Computed values

| formula | space group | case | theory | theoretical energy by which filled surface states extend into the bandgap [eV] |
|---|---|---|---|---|
| cesium iron oxide (Cs₄Fe₂O₅) | C2/c, no. 15 | face: (1 1 -1) | a search for surface states (r²SCAN+U) | 0.19 |